rVV10 predicts that RhO2F6 (space group P-1) has a longest Rh bond length in the first coordination shell of 1.888 angstrom.

DFT-r2SCAN gives Mg₄NiRh (space group #65) ((010) plane strained biaxially by -2%) a longest Rh bond length in the first coordination shell of 2.653 angstrom and a strain perpendicular to the (010) plane of 1.287 %.